First-principles data

We ran r2SCAN+rVV10 with HSE06 band edges on orthorhombic As₂O₅(100) with a TaN(112̄0) (P6̄2m) overlayer (remark: this method failed a lab check: a barrier's change between two metals on one substrate) and found that its electron Schottky barrier is -0.06 eV and its hole Schottky barrier is 3.85 eV. We ran HSE06 + spin-orbit coupling on the In₀.₆₂₅Al₀.₃₇₅P–In₀.₆₈₇₅Ga₀.₃₁₂₅P heterointerface on a (110) In₀.₆₈₇₅Ga₀.₃₁₂₅P substrate and found that its conduction band step from the first layer to the second layer is -0.384 eV, its valence band step from the second layer to the first layer is -0.199 eV, its theoretical band gap of the first layer is 2.219 eV and its theoretical band gap of the second layer is 1.636 eV. We ran r2SCAN+rVV10 on cubic TaC(100)/rhombohedral LiRhO₂(0001) and found that its d_min (film–substrate) is 2.08 Å and its dipole potential step across the interface is 1.50 eV. When tetragonal NiSi₃P₄(102)/orthorhombic Ca₂Ga₂O₅(010) is calculated with r2SCAN+rVV10 with HSE06 band edges, the valence band step from the substrate to the film is 3.21 eV and the conduction band step from the substrate to the film is 0.12 eV.